Simulation summary

mBEEF run on FeMoB2 [Amm2] finished: E_form = -0.31 eV per atom